Formula  Symmetry  System  Theory  Result
inverse Heusler Mn2RuSn  -  -  HSE06  density of states within about 0.2 eV of the Fermi level 0.285 states/eV per atom; spin polarisation near the Fermi level 49.21 %; largest spin moment on one atom 4.228 μB
Ti2Al  Cmcm  on the lattice of V2Al  PBEsol  density of states within about 0.2 eV of the Fermi level 1.230 states/eV per atom; spin polarisation near the Fermi level -0.04 %; largest spin moment on one atom 0.213 μB; Drude plasma energy (mean over directions) 3.651 eV; resistivity times mean free path, ρλ (mean over directions) 9.688 10⁻¹⁶ Ω m²